Computed values

When Cs2PbYbCl6 [Fm-3m] is calculated with r2SCAN+rVV10, the cell volume per atom is 33 Å3/atom.
When triclinic CoMn<sub>2</sub>Ti<sub>3</sub>P<sub>6</sub>O<sub>24</sub> [P1, no. 1] is calculated with r2SCAN+U, the B<sub>0</sub> is 129 GPa.